Simulation summary

Calculations on substitutional Ti on the Sn site in rutile SnO2 (charge +1, spin 1/2, about C2v symmetry, nucleus: Sn with 6 O at 2.05 to 2.09 Å, 4.83 Å from the atom with the most spin, mean of 4 alike) with DD-PBE0 on HSE06 geometries yield a net spin on the atom (in its Voronoi cell) of 0.000 electrons.
With DD-PBE0 on HSE06 geometries, we obtain for interstitial Fe in wurtzite GaN (P63mc) (charge +3, spin 5/2, about C3v symmetry, nucleus: Fe with 3 N at 1.94 Å and 6 Ga at 2.43 to 2.54 Å, part of the defect and with the most spin) a net spin on the atom (in its Voronoi cell) of 3.750 electrons.
Calculations on In on Si's site next to Sn on Si's site in diamond cubic Si (Fd-3m) (charge 0, spin 1/2, about C3v symmetry, nucleus: Sn with 3 Si at 2.52 Å and 1 In at 2.80 Å, part of the defect and with the most spin) with HSE06 hybrid DFT yield a net spin on the atom (in its Voronoi cell) of 0.263 electrons, a net s spin on the atom (in its PAW sphere) of 0.009 electrons, a net p spin on the atom (in its PAW sphere) of 0.164 electrons and a net d spin on the atom (in its PAW sphere) of 0.004 electrons.
Calculations on a vacancy of P in zinc-blende InP (F-43m) (charge +2, spin 1/2, about C3v symmetry, nucleus: In with 4 P at 2.55 to 2.59 Å, 3.99 Å from the atom with the most spin, mean of 3 alike) with HSE06 hybrid DFT (remark: this charge is never the stable one) yield a net spin on the atom (in its Voronoi cell) of 0.004 electrons, a net s spin on the atom (in its PAW sphere) of 0.001 electrons, a net p spin on the atom (in its PAW sphere) of 0.003 electrons and a net d spin on the atom (in its PAW sphere) of 0.002 electrons.
With r2SCAN on HSE06 geometries, we obtain for a vacancy of C next to interstitial H in C (Fd-3m) (charge -1, spin 1, about C3v symmetry, nucleus: C with 1 H at 1.07 Å and 3 C at 1.51 Å, 2.73 Å from the atom with the most spin) a net spin on the atom (in its Voronoi cell) of -0.006 electrons.
Calculations on substitutional Cl on the C site in β-SiC (3C polytype, charge +2, spin 1/2, about Td symmetry, nucleus: C with 4 Si at 1.86 to 1.89 Å, 4.49 Å from the atom with the most spin, mean of 12 alike) with r2SCAN on HSE06 geometries (remark: the cell is far too small for this state) yield a net spin on the atom (in its Voronoi cell) of 0.003 electrons.
Calculations on a defect pair of a N monovacancy and substitutional O on the N site in β-Si3N4 (charge +1, spin 1/2, on the N site with 3 Si at a mean 1.73 Å and the N site with 3 Si at a mean 1.74 Å, about Cs symmetry, nucleus: Si with 3 N at 1.72 to 1.75 Å, 2.71 Å from the atom with the most spin) with PBEsol on HSE06 geometries (remark: this charge is never the stable one) yield a net spin on the atom (in its Voronoi cell) of 0.158 electrons.
Calculations on a silicon–oxygen divacancy in zircon-type HfSiO4 (charge -1, spin 1/2, about C1 symmetry, nucleus: Si with 4 O at 1.62 to 1.63 Å, 3.74 Å from the atom with the most spin) with HSE06 hybrid DFT (remark: this charge is never the stable one) yield a net spin on the atom (in its Voronoi cell) of 0.010 electrons, a net s spin on the atom (in its PAW sphere) of 0.003 electrons, a net p spin on the atom (in its PAW sphere) of 0.006 electrons and a net d spin on the atom (in its PAW sphere) of 0.003 electrons.
Calculations on substitutional Y on the Hf site in monoclinic HfO2 (charge 0, spin 1/2, about C1 symmetry, nucleus: Hf with 7 O at 2.05 to 2.25 Å, 3.52 Å from the atom with the most spin) with r2SCAN on HSE06 geometries (remark: a lower, rearranged state exists) yield a net spin on the atom (in its Voronoi cell) of -0.003 electrons.
Calculations on a defect pair of the O self-interstitial and substitutional C on the Al site in α-Al2O3 (charge 0, spin 1/2, about C1 symmetry, nucleus: Al with 6 O at 1.80 to 2.02 Å, 1.86 Å from the atom with the most spin) with r2SCAN on HSE06 geometries (remark: this charge is never the stable one) yield a net spin on the atom (in its Voronoi cell) of -0.004 electrons.
Calculations on substitutional Cu on the Si site in α-quartz SiO2 (charge -1, spin 1, about C2 symmetry, nucleus: Si with 4 O at 1.60 to 1.62 Å, 5.91 Å from the atom with the most spin, mean of 2 alike) with r2SCAN on HSE06 geometries yield a net spin on the atom (in its Voronoi cell) of 0.001 electrons.
Calculations on substitutional Fe on the Si site in sinoite (Si2N2O) (charge 0, spin 2, about C1 symmetry, nucleus: Si with 1 O at 1.61 Å and 3 N at 1.72 to 1.73 Å, 3.01 Å from the atom with the most spin) with DD-PBE0 on HSE06 geometries yield a net spin on the atom (in its Voronoi cell) of 0.011 electrons.
Calculations on substitutional Cu on the Zr site in monoclinic ZrO2 (P21/c) (charge -2, spin 1/2, about C1 symmetry, nucleus: Cu with 4 O at 1.91 to 2.10 Å, part of the defect and with the most spin) with DD-PBE0 on HSE06 geometries yield a net spin on the atom (in its Voronoi cell) of 0.722 electrons.
Calculations on a defect pair of an interstitial H atom and an As monovacancy in GaAs (charge -1, spin 1/2, about C1 symmetry, nucleus: Ga with 1 H at 1.58 Å and 3 As at 2.44 to 2.47 Å, 3.92 Å from the atom with the most spin) with HSE06 hybrid DFT (remark: this charge is never the stable one) yield a net spin on the atom (in its Voronoi cell) of 0.014 electrons, a net s spin on the atom (in its PAW sphere) of 0.008 electrons, a net p spin on the atom (in its PAW sphere) of 0.017 electrons and a net d spin on the atom (in its PAW sphere) of 0.001 electrons.
Calculations on an interstitial F atom in monoclinic InGaZnO4 (P2/m) (Ga and Zn ordered in rows, charge 0, spin 1/2, about Cs symmetry, nucleus: F with 2 Zn at 1.93 Å and 1 Ga at 2.03 Å, part of the defect, 2.31 Å from the atom with the most spin) with HSE06 hybrid DFT yield a net spin on the atom (in its Voronoi cell) of 0.027 electrons, a net s spin on the atom (in its PAW sphere) of 0.001 electrons and a net p spin on the atom (in its PAW sphere) of 0.026 electrons.
Calculations on interstitial C in β-Ga2O3 (C2/m) (charge +3, spin 1/2, about Cs symmetry, nucleus: Ga with 6 O at 1.87 to 2.16 Å, 2.56 Å from the atom with the most spin) with r2SCAN on HSE06 geometries (remark: this charge is never the stable one) yield a net spin on the atom (in its Voronoi cell) of 0.012 electrons.